First-principles data

[PET-OMat-S (machine-learned potential)] Nb6CN5 (P-6m2): B_0 = 305 GPa
[DFT-PBEsol] ScZr3Sn2 (P-4m2): B_0 = 101 GPa
[DFT-PBEsol] Y2RuSi (Amm2, #38): B_0 = 91 GPa
[DFT-PBEsol] CuSbS (Pmn2_1, #31): B_0 = 86 GPa